Relaxed structures from a DFT study of these cases:
- P on Si's site with added H near the interface of SiO2 on Si(001)
- P on Si's site near the interface of SiO2 on Si(001)

They can include metastable forms and reference structures, such as a clean host or a free molecule. Learned potentials proposed many of the starting structures, and made any amorphous part.

A periodic cell (H7O86PSi165, charge +1, net moment 1 μB), relaxed in r2SCAN:
259
Lattice="12.1738 0 0 0 12.1738 0 -0.3008 0.1299 29.8115" pbc="T T T"
O 0.966 8.325 0.007
O 5.97 6.074 0.098
Si 9.368 11.249 0.107
O 3.814 1.394 0.22
Si 2.462 8.951 0.39
Si 2.263 0.93 0.53
O 10.417 10.079 0.48
Si 4.478 5.557 0.618
Si 11.727 7.673 0.626
Si 7.119 10.574 0.62
Si 5.296 1.928 0.688
Si 11.905 3.915 0.723
Si 7.461 6.625 0.654
Si 9.555 3.285 0.885
O 9.892 0.297 1.02
Si 2.324 10.986 1.688
Si 3.519 7.344 1.826
Si 6.117 0.083 1.924
Si 1.111 2.443 1.948
Si 7.202 8.595 1.926
Si 10.905 9.43 1.926
Si 8.412 4.971 2.026
Si 12.102 5.868 1.993
Si 4.82 3.744 2.067
Si 9.663 1.395 2.214
Si 4.176 11.566 3.144
Si 5.326 8.014 3.237
Si 0.514 10.418 3.162
Si 2.919 3.145 3.31
Si 1.765 6.647 3.258
Si 9.036 9.094 3.329
Si 7.805 0.693 3.433
Si 11.578 1.791 3.449
Si 6.642 4.292 3.405
Si 10.242 5.557 3.386
Si 3.548 1.226 4.568
Si 5.988 6.184 4.646
Si 1.124 8.555 4.553
Si 4.751 9.809 4.633
Si 10.872 3.684 4.702
Si 2.359 4.919 4.728
Si 8.442 10.966 4.674
Si 12.124 12.116 4.724
Si 7.204 2.487 4.789
Si 9.646 7.347 4.764
Si 1.776 0.617 6.02
Si 5.33 1.845 6.025
Si 4.197 5.534 6.042
Si 11.517 7.977 6.022
Si 2.929 9.165 5.978
Si 6.592 10.377 6.013
Si 10.258 11.566 6.05
Si 9.059 3.08 6.084
Si 0.515 4.315 6.053
Si 7.796 6.742 6.064
Si 9.664 1.237 7.408
Si 1.138 2.461 7.377
Si 4.771 3.684 7.392
Si 8.422 4.91 7.423
Si 12.092 6.145 7.401
Si 3.56 7.36 7.386
Si 7.198 8.569 7.416
Si 10.875 9.764 7.424
Si 2.356 10.975 7.389
Si 5.982 12.204 7.386
Si 7.813 0.648 8.743
Si 2.95 3.087 8.749
Si 11.486 1.869 8.752
Si 6.593 4.282 8.767
Si 10.263 5.531 8.759
Si 1.746 6.734 8.756
Si 5.383 7.948 8.774
Si 9.036 9.156 8.777
Si 0.525 10.405 8.763
Si 4.166 11.585 8.757
Si -0.08 0.064 10.125
Si 3.557 1.257 10.106
Si 7.222 2.469 10.126
Si 10.889 3.703 10.12
Si 2.36 4.905 10.124
Si 5.979 6.104 10.141
Si 9.625 7.317 10.143
Si 1.117 8.559 10.098
Si 4.775 9.774 10.126
Si 8.428 11.007 10.11
Si 1.736 0.677 11.493
Si 5.382 1.858 11.464
Si 9.05 3.113 11.475
Si 0.558 4.284 11.492
Si 4.163 5.506 11.524
Si 7.806 6.692 11.522
Si 11.47 7.942 11.463
Si 2.937 9.147 11.457
Si 6.6 10.405 11.472
Si 10.249 11.643 11.464
Si 5.994 0.058 12.842
Si 9.674 1.313 12.833
Si -0.047 6.12 12.816
Si 7.169 8.559 12.804
Si 10.821 9.781 12.772
Si 2.327 10.979 12.775
Si 1.174 2.491 12.918
Si 4.792 3.656 12.862
Si 8.432 4.872 12.928
Si 3.523 7.351 12.865
Si 8.978 9.213 14.131
Si 0.485 10.354 14.098
Si 4.132 11.568 14.144
Si 7.831 0.752 14.177
Si 11.477 1.914 14.242
Si 10.343 5.533 14.194
Si 5.355 7.99 14.195
Si 3.038 3.038 14.308
Si 6.566 4.238 14.291
Si 1.719 6.721 14.265
Si 9.693 7.408 15.436
Si -0.118 12.163 15.45
Si 5.942 6.163 15.514
Si 1.049 8.579 15.549
Si 8.372 11.071 15.46
Si 3.59 1.122 15.633
Si 10.927 3.751 15.649
Si 2.449 4.916 15.627
Si 4.754 9.805 15.572
Si 7.153 2.406 15.751
H 1.091 2.674 16.395
Si 7.921 6.595 16.677
Si 1.764 0.161 16.823
Si 6.433 10.946 16.795
Si 10.285 11.396 16.774
Si 8.887 3.567 16.911
P 0.753 4.032 16.872
Si 11.264 8.422 16.879
Si 2.802 9.401 16.859
Si 5.536 1.071 17.011
Si 4.255 5.585 17.045
O 8.271 5.07 17.156
O 10.737 9.906 17.295
O 2.292 10.87 17.359
O 0.413 5.592 17.479
H 4.736 4.357 17.747
O 7.838 7.643 17.921
H 10.04 0.091 17.954
O 1.246 0.876 18.194
O 3.04 8.452 18.186
O 6.881 10.18 18.187
O 11.453 7.716 18.327
O 9.21 3.074 18.437
O 1.025 3.521 18.415
Si 4.119 7.325 18.669
Si 11.789 6.196 18.758
Si 7.014 8.694 18.826
O 10.409 5.389 18.939
O 5.518 8.097 18.946
Si 1.591 2.148 19.113
Si 4.611 1.363 19.218
O 3.207 2.222 19.263
Si 9.68 4.115 19.604
O 4.324 12.032 19.794
O 0.463 6.219 20.119
O 3.718 6.728 20.145
O 5.64 2.14 20.196
O 7.807 8.823 20.219
O 8.42 4.654 20.431
O 0.808 1.961 20.513
O 10.755 3.372 20.514
H 2.151 10.99 20.591
O 6.075 5.724 20.784
Si 3.479 11.385 21.049
O 8.022 1.48 21.07
H 2.416 7.905 21.054
O 8.706 11.146 21.142
O 10.607 0.841 21.166
Si 11.543 2.172 21.223
Si 4.715 6.356 21.396
Si 6.573 2.034 21.514
Si 7.28 4.933 21.518
Si 8.129 9.692 21.548
Si 0.546 6.875 21.596
Si 9.113 0.438 21.662
O 1.695 8.004 21.684
O 4.25 10.102 21.664
O 11.321 7.574 21.999
O 6.745 3.525 22.118
O 3.367 0.345 22.202
O 5.074 7.697 22.207
O 4.012 5.238 22.322
O 6.749 9.803 22.37
O 9.233 9.01 22.483
O 5.884 1.072 22.633
O 0.804 5.634 22.607
Si 5.249 9.256 22.6
O 11.775 2.636 22.752
O 7.78 5.851 22.757
Si 4.357 1.131 23.204
O 3.917 2.679 23.158
O 9.957 4.551 23.196
Si 10.424 8.197 23.178
O 9.013 0.553 23.276
Si 3.885 4.223 23.578
Si 8.957 5.646 23.849
Si 10.996 3.511 23.869
O 9.762 7.021 24.087
Si 1.087 5.297 24.152
O 11.321 9.114 24.177
O 4.964 9.424 24.195
O 2.462 4.481 24.286
O 11.291 0.235 24.448
Si 9.847 0.941 24.596
O 4.261 0.45 24.679
O -0.094 4.342 24.735
O 5.052 4.504 24.674
O 10.101 2.525 24.781
O 1.704 11.998 24.939
O 1.167 6.667 24.991
O 4.799 7.043 25.136
O 8.385 5.115 25.257
Si 5.428 8.499 25.448
O 7.056 8.484 25.588
Si 0.225 12.146 25.581
Si 3.091 12.274 25.744
Si 11.189 9.358 25.783
O 9.067 0.443 25.899
Si 4.947 5.608 25.854
O 9.592 9.418 26.038
O -0.233 10.728 26.259
Si 1.121 7.366 26.444
O 2.259 8.517 26.494
O 0.314 1.297 26.557
O 11.861 8.116 26.601
Si 8.085 9.254 26.583
O 2.912 1.389 26.722
Si 7.749 5.061 26.731
O 3.306 11.003 26.717
O 3.681 5.231 26.766
O 6.28 5.732 26.752
O 7.466 10.737 26.806
O 4.818 8.969 26.879
O 7.461 3.535 27.167
Si 3.32 9.477 27.24
Si 8.279 12.084 27.177
Si 1.555 1.918 27.439
O 1.742 3.539 27.611
O 1.378 6.197 27.56
O 7.265 1.016 27.763
Si 2.468 4.998 27.793
O 8.732 5.85 27.759
O 8.199 8.461 27.989
Si 7.283 2.504 28.387
O 9.328 11.724 28.358
Si 8.742 7.142 28.767
O 3.013 9.386 28.835
O 1.271 1.209 28.877
H -0.157 4.288 29.13
O 5.891 2.611 29.232
H 6.029 10.487 29.191
O 8.554 2.788 29.343
O 3.142 5.162 29.268
O 10.267 7.406 29.323

A periodic cell (H7O86PSi165), relaxed in r2SCAN:
259
Lattice="12.1738 0 0 0 12.1738 0 -0.3008 0.1299 29.8115" pbc="T T T"
O 0.966 8.33 0.003
O 5.97 6.078 0.098
Si 9.36 11.252 0.118
O 3.81 1.393 0.214
Si 2.461 8.954 0.404
Si 2.26 0.926 0.542
O 10.417 10.09 0.485
Si 4.48 5.558 0.632
Si 11.728 7.68 0.636
Si 7.114 10.573 0.632
Si 5.289 1.926 0.698
Si 11.907 3.915 0.732
Si 7.459 6.626 0.665
Si 9.558 3.289 0.892
O 9.88 0.308 1.019
Si 2.321 10.986 1.684
Si 3.517 7.345 1.824
Si 6.112 0.086 1.927
Si 1.114 2.44 1.949
Si 7.202 8.594 1.933
Si 10.907 9.434 1.93
Si 8.412 4.974 2.032
Si 12.101 5.873 1.988
Si 4.819 3.744 2.067
Si 9.66 1.402 2.221
Si 5.323 8.016 3.243
Si 0.513 10.424 3.169
Si 4.171 11.568 3.151
Si 2.917 3.149 3.316
Si 1.763 6.649 3.263
Si 9.037 9.1 3.336
Si 7.802 0.698 3.438
Si 6.64 4.294 3.409
Si 10.243 5.563 3.389
Si 11.579 1.792 3.452
Si 1.121 8.557 4.549
Si 3.541 1.23 4.566
Si 5.988 6.187 4.646
Si 4.748 9.811 4.633
Si 10.871 3.688 4.699
Si 2.361 4.925 4.726
Si 8.438 10.971 4.674
Si 12.121 12.119 4.727
Si 7.199 2.492 4.791
Si 9.647 7.351 4.765
Si 1.774 0.621 6.024
Si 5.326 1.846 6.027
Si 4.196 5.539 6.044
Si 11.516 7.981 6.025
Si 2.925 9.166 5.98
Si 6.589 10.38 6.017
Si 9.058 3.083 6.085
Si 0.515 4.317 6.053
Si 7.795 6.746 6.066
Si 10.255 11.568 6.053
Si 5.977 0.032 7.386
Si 9.661 1.24 7.407
Si 1.136 2.466 7.377
Si 4.769 3.688 7.389
Si 8.422 4.913 7.421
Si 12.093 6.146 7.399
Si 3.559 7.363 7.386
Si 7.197 8.571 7.416
Si 10.872 9.767 7.425
Si 2.351 10.977 7.388
Si 7.812 0.65 8.743
Si 2.949 3.091 8.75
Si 11.485 1.87 8.753
Si 6.591 4.284 8.767
Si 10.261 5.535 8.759
Si 1.744 6.737 8.758
Si 5.38 7.952 8.775
Si 9.034 9.158 8.78
Si 0.523 10.407 8.765
Si 4.163 11.585 8.758
Si -0.084 0.066 10.127
Si 3.553 1.26 10.104
Si 7.219 2.471 10.124
Si 10.888 3.706 10.119
Si 2.36 4.91 10.125
Si 5.979 6.107 10.141
Si 9.625 7.319 10.146
Si 1.114 8.562 10.102
Si 4.773 9.776 10.128
Si 8.424 11.009 10.112
Si 1.736 0.679 11.494
Si 5.381 1.858 11.464
Si 9.049 3.115 11.475
Si 0.555 4.288 11.493
Si 4.161 5.511 11.527
Si 7.803 6.694 11.523
Si 11.467 7.944 11.466
Si 2.936 9.149 11.459
Si 6.598 10.406 11.473
Si 10.248 11.642 11.467
Si 5.99 0.059 12.844
Si 9.671 1.315 12.834
Si -0.049 6.123 12.821
Si 7.169 8.562 12.809
Si 10.819 9.783 12.781
Si 2.324 10.98 12.78
Si 1.171 2.493 12.918
Si 4.79 3.658 12.861
Si 8.431 4.874 12.93
Si 3.522 7.356 12.871
Si 8.975 9.212 14.134
Si 0.486 10.355 14.099
Si 4.133 11.57 14.146
Si 7.829 0.752 14.177
Si 11.477 1.913 14.244
Si 10.338 5.537 14.196
Si 5.353 7.994 14.196
Si 3.037 3.04 14.308
Si 6.562 4.24 14.291
Si 1.716 6.727 14.268
Si 9.69 7.41 15.446
Si 5.941 6.166 15.517
Si 8.372 11.073 15.465
Si -0.118 12.162 15.454
Si 3.587 1.124 15.636
Si 10.925 3.752 15.648
Si 2.445 4.919 15.626
Si 1.049 8.583 15.56
Si 4.752 9.806 15.58
Si 7.152 2.407 15.75
H 1.09 2.675 16.4
Si 7.917 6.594 16.677
Si 1.764 0.162 16.825
Si 6.433 10.945 16.794
Si 10.285 11.396 16.774
Si 8.885 3.568 16.91
P 0.75 4.032 16.872
Si 11.263 8.425 16.878
Si 2.803 9.405 16.859
Si 5.537 1.07 17.008
Si 4.251 5.588 17.044
O 8.27 5.07 17.165
O 10.732 9.907 17.305
O 2.294 10.874 17.37
O 0.409 5.593 17.485
H 4.732 4.366 17.756
O 7.833 7.638 17.928
H 10.04 0.094 17.953
O 1.246 0.876 18.199
O 3.04 8.459 18.195
O 6.879 10.179 18.192
O 11.453 7.721 18.333
O 9.209 3.076 18.439
O 1.026 3.524 18.419
Si 4.117 7.329 18.668
Si 11.786 6.201 18.758
Si 7.011 8.693 18.827
O 10.405 5.396 18.95
O 5.516 8.096 18.961
Si 1.591 2.15 19.113
Si 4.612 1.365 19.213
O 3.206 2.221 19.271
Si 9.677 4.118 19.604
O 4.329 12.035 19.801
O 0.457 6.22 20.124
O 3.714 6.729 20.147
O 5.639 2.142 20.199
O 7.807 8.824 20.222
O 8.417 4.653 20.438
O 0.806 1.964 20.516
O 10.749 3.374 20.519
H 2.151 10.996 20.592
O 6.074 5.726 20.791
H 2.408 7.905 21.049
O 8.021 1.48 21.078
O 8.707 11.148 21.149
Si 3.479 11.39 21.051
O 10.607 0.844 21.173
Si 11.541 2.176 21.224
Si 4.711 6.359 21.395
Si 6.57 2.035 21.517
Si 7.277 4.933 21.523
Si 8.126 9.693 21.548
Si 0.541 6.876 21.598
Si 9.113 0.44 21.668
O 1.691 8.005 21.686
O 4.245 10.106 21.671
O 11.318 7.577 22.005
O 6.741 3.525 22.123
O 3.363 0.348 22.207
O 5.071 7.7 22.209
O 4.01 5.241 22.324
O 6.746 9.806 22.37
O 9.228 9.011 22.488
O 5.881 1.073 22.637
O 0.8 5.638 22.612
Si 5.246 9.258 22.603
O 11.774 2.641 22.754
O 7.777 5.85 22.763
Si 4.354 1.133 23.208
O 3.917 2.682 23.162
O 9.954 4.553 23.202
Si 10.419 8.198 23.183
O 9.013 0.553 23.282
Si 3.883 4.227 23.58
Si 10.995 3.513 23.872
Si 8.953 5.646 23.857
O 9.758 7.023 24.091
Si 1.085 5.301 24.157
O 11.317 9.117 24.181
O 4.963 9.427 24.198
O 2.458 4.482 24.286
O 11.294 0.239 24.451
Si 9.848 0.941 24.603
O 4.258 0.453 24.682
O -0.096 4.345 24.738
O 5.05 4.509 24.676
O 10.101 2.526 24.783
O 1.704 11.998 24.944
O 1.167 6.671 24.995
O 4.797 7.047 25.136
O 8.383 5.116 25.264
Si 5.426 8.502 25.452
O 7.055 8.488 25.59
Si 0.225 12.149 25.588
Si 11.186 9.359 25.789
Si 3.09 12.275 25.75
O 9.072 0.443 25.905
Si 4.944 5.612 25.858
O 9.59 9.418 26.042
O -0.236 10.73 26.261
Si 1.122 7.367 26.451
O 2.259 8.518 26.497
O 0.316 1.3 26.56
O 11.861 8.117 26.602
Si 8.082 9.258 26.59
O 2.911 1.39 26.726
Si 7.746 5.068 26.741
O 3.307 11.001 26.718
O 3.676 5.233 26.764
O 6.278 5.74 26.752
O 7.464 10.743 26.803
O 4.816 8.97 26.883
O 7.455 3.543 27.177
Si 8.277 12.088 27.185
Si 3.319 9.477 27.251
Si 1.556 1.917 27.452
O 1.744 3.539 27.613
O 1.377 6.196 27.562
O 7.265 1.025 27.758
Si 2.47 4.998 27.802
O 8.73 5.862 27.762
O 8.193 8.466 27.994
Si 7.28 2.509 28.399
O 9.321 11.723 28.364
Si 8.74 7.15 28.781
O 3.012 9.388 28.841
O 1.269 1.204 28.881
H -0.164 4.289 29.136
O 5.887 2.609 29.237
H 6.03 10.487 29.197
O 8.555 2.794 29.346
O 3.148 5.163 29.269
O 10.267 7.419 29.324

A periodic cell (H7O86PSi165), relaxed in r2SCAN:
259
Lattice="12.1738 0 0 0 12.1738 0 -0.3008 0.1299 29.8115" pbc="T T T"
O 0.961 8.335 -0.002
O 5.969 6.08 0.1
Si 9.34 11.248 0.132
O 3.802 1.399 0.216
Si 2.458 8.953 0.403
Si 2.254 0.926 0.546
O 10.386 10.07 0.477
Si 4.485 5.558 0.638
Si 11.724 7.681 0.629
Si 7.093 10.573 0.631
Si 5.285 1.93 0.689
Si 11.89 3.912 0.724
Si 7.457 6.621 0.671
Si 9.546 3.278 0.891
O 9.875 0.282 1.052
Si 2.307 10.986 1.679
Si 3.502 7.341 1.821
Si 6.095 0.089 1.923
Si 1.096 2.44 1.944
Si 7.186 8.594 1.929
Si 10.889 9.429 1.923
Si 8.397 4.963 2.033
Si 12.083 5.87 1.979
Si 4.811 3.742 2.067
Si 9.644 1.4 2.23
Si 4.151 11.572 3.143
Si 5.304 8.017 3.235
Si 0.487 10.434 3.153
Si 2.898 3.154 3.305
Si 1.741 6.651 3.254
Si 9.016 9.103 3.331
Si 7.779 0.703 3.437
Si 6.623 4.293 3.413
Si 10.225 5.566 3.383
Si 11.562 1.802 3.454
Si 1.086 8.564 4.528
Si 3.514 1.233 4.555
Si 5.962 6.189 4.639
Si 4.72 9.812 4.62
Si 10.846 3.695 4.696
Si 2.332 4.928 4.716
Si 8.411 10.973 4.667
Si 12.095 12.123 4.718
Si 7.172 2.492 4.794
Si 9.617 7.352 4.758
Si 1.745 0.628 6.012
Si 5.291 1.845 6.019
Si 0.487 4.325 6.047
Si 4.163 5.545 6.031
Si 11.486 7.989 6.012
Si 2.884 9.177 5.955
Si 6.557 10.38 6.003
Si 10.227 11.575 6.042
Si 9.03 3.09 6.081
Si 7.763 6.749 6.058
Si 9.627 1.244 7.398
Si 1.101 2.471 7.365
Si 4.728 3.69 7.372
Si 8.384 4.919 7.415
Si 12.057 6.156 7.388
Si 3.505 7.375 7.354
Si 7.157 8.575 7.404
Si 10.839 9.774 7.411
Si 2.316 10.984 7.371
Si 5.936 12.199 7.374
Si 7.769 0.648 8.721
Si 11.451 1.877 8.742
Si 2.91 3.098 8.738
Si 6.543 4.29 8.747
Si 10.224 5.547 8.748
Si 1.705 6.747 8.745
Si 5.311 7.974 8.736
Si 0.49 10.419 8.75
Si 8.998 9.164 8.76
Si 4.12 11.587 8.751
Si 12.056 0.074 10.116
Si 3.512 1.265 10.091
Si 7.165 2.465 10.095
Si 10.847 3.715 10.101
Si 2.312 4.915 10.11
Si 5.883 6.127 10.081
Si 9.584 7.333 10.133
Si 1.078 8.576 10.086
Si 4.717 9.777 10.126
Si 8.383 11.01 10.092
Si 8.991 3.117 11.429
Si 7.69 6.739 11.429
Si 10.207 11.643 11.442
Si 1.7 0.686 11.486
Si 5.333 1.869 11.455
Si 0.51 4.298 11.48
Si 4.102 5.518 11.517
Si 11.438 7.961 11.452
Si 2.883 9.144 11.471
Si 6.551 10.419 11.453
Si 5.951 0.069 12.827
Si 9.629 1.32 12.796
Si 8.256 4.905 12.779
Si -0.103 6.131 12.806
Si 7.103 8.573 12.783
Si 10.789 9.797 12.773
Si 2.283 10.991 12.78
Si 1.137 2.504 12.909
Si 4.724 3.664 12.856
Si 3.444 7.334 12.89
Si 10.124 5.588 13.965
Si 7.797 0.767 14.149
Si 8.929 9.212 14.095
Si 0.449 10.384 14.114
Si 4.105 11.569 14.138
Si 11.432 1.915 14.204
Si 5.295 7.994 14.184
Si 2.991 3.043 14.325
Si 6.5 4.253 14.27
Si 1.655 6.666 14.326
Si 10.675 3.829 15.364
Si 9.644 7.395 15.38
Si 8.35 11.079 15.412
Si 5.923 6.186 15.506
Si -0.149 12.199 15.492
Si 3.58 1.122 15.632
Si 1.04 8.594 15.557
Si 4.716 9.807 15.578
Si 7.124 2.416 15.732
Si 2.439 4.866 15.731
H 11.846 4.632 15.819
Si 7.897 6.61 16.659
Si 1.762 0.206 16.84
Si 11.235 8.404 16.811
Si 6.435 10.928 16.75
Si 10.237 11.378 16.762
Si 8.844 3.607 16.866
Si 2.776 9.434 16.887
Si 5.549 1.033 16.988
Si 4.275 5.61 17.062
O 8.238 5.097 17.191
O 10.672 9.87 17.25
P 0.96 4.029 17.371
O 2.262 10.909 17.401
H 4.796 4.41 17.787
O 0.658 5.576 17.791
O 7.833 7.65 17.913
H 9.966 12.204 17.967
O 1.333 1.041 18.174
O 3.035 8.486 18.219
O 6.917 10.19 18.151
O 11.433 7.694 18.263
O 9.255 3.084 18.363
O 1.904 3.608 18.65
Si 4.125 7.359 18.686
Si 7.026 8.715 18.812
Si 11.812 6.256 18.855
O 10.478 5.372 18.962
O 5.523 8.143 18.96
Si 4.873 1.141 19.291
Si 1.876 2.089 19.272
O 3.416 1.798 19.602
Si 9.738 4.071 19.564
O 4.75 11.795 19.903
O 5.909 2.011 20.177
O 0.439 6.385 20.225
O 3.756 6.761 20.177
O 7.834 8.839 20.203
O 10.824 3.279 20.425
O 8.494 4.603 20.428
H 2.348 11.103 20.447
O 0.916 1.951 20.563
O 6.128 5.7 20.743
Si 3.666 11.306 21.044
O 8.737 11.157 21.111
O 10.739 0.775 21.227
O 8.221 1.548 21.204
Si 11.626 2.143 21.221
H 2.438 8.022 21.235
Si 4.773 6.325 21.385
Si 7.341 4.93 21.489
Si 8.123 9.718 21.53
Si 6.726 2.026 21.57
Si 9.232 0.394 21.707
Si 0.544 6.965 21.718
O 4.168 9.917 21.702
O 1.72 8.056 21.873
O 6.791 3.543 22.122
O 11.313 7.663 22.081
O 3.569 0.248 22.214
O 4.066 5.189 22.29
O 5.188 7.617 22.257
O 6.717 9.851 22.308
O 9.185 9.047 22.528
Si 5.276 9.19 22.616
O 6.02 1.099 22.707
O 11.81 2.682 22.731
O 0.766 5.672 22.666
O 7.834 5.869 22.716
O 3.968 2.638 23.148
Si 4.473 1.108 23.231
O 10 4.592 23.223
Si 10.383 8.256 23.241
O 9.101 0.396 23.32
Si 3.916 4.189 23.555
Si 11.019 3.516 23.866
Si 8.968 5.668 23.856
O 9.737 7.059 24.132
O 2.478 4.447 24.234
Si 1.106 5.277 24.185
O 11.284 9.176 24.23
O 5.025 9.399 24.21
O 11.375 0.245 24.465
Si 9.908 0.901 24.615
O 4.332 0.461 24.719
O 10.1 2.502 24.723
O 5.058 4.489 24.672
O -0.068 4.309 24.766
O 1.212 6.632 25.044
O 1.771 11.988 24.975
O 4.819 7.033 25.138
O 8.361 5.121 25.244
Si 5.464 8.477 25.472
O 7.093 8.468 25.62
Si 0.289 12.148 25.61
Si 11.208 9.381 25.844
Si 3.157 12.278 25.779
O 9.142 0.437 25.935
Si 4.944 5.594 25.852
O 9.62 9.425 26.136
O -0.193 10.745 26.303
Si 1.155 7.368 26.478
O 2.291 8.523 26.502
O 0.362 1.314 26.557
O 11.897 8.123 26.616
Si 8.094 9.263 26.628
Si 7.746 5.076 26.732
O 3.663 5.229 26.743
O 3.374 11.001 26.743
O 2.956 1.391 26.756
O 6.266 5.72 26.762
O 7.476 10.754 26.793
O 4.848 8.946 26.9
O 7.479 3.55 27.176
Si 8.292 12.095 27.184
Si 3.356 9.472 27.264
Si 1.59 1.921 27.463
O 1.757 3.543 27.62
O 1.398 6.212 27.607
O 7.263 1.035 27.723
O 8.727 5.891 27.738
Si 2.482 5 27.811
O 8.165 8.487 28.042
Si 7.278 2.508 28.387
O 9.309 11.739 28.387
Si 8.734 7.155 28.789
O 3.027 9.381 28.849
O 1.273 1.204 28.883
H -0.184 4.284 29.127
O 5.882 2.604 29.223
H 6.016 10.496 29.191
O 8.547 2.771 29.349
O 3.175 5.147 29.268
O 10.267 7.42 29.312
